First-principles data

## MnCoPt2Pd2Ni2 in Pmmm, 2 + 2 superlattice
DFT (PBEsol) results
volume per atom: 13.0 Å³ per atom

## NbS2 (niobium disulfide), two-dimensional (2D) nanosheet
DFT-LDA results
electron work function: 6.30 eV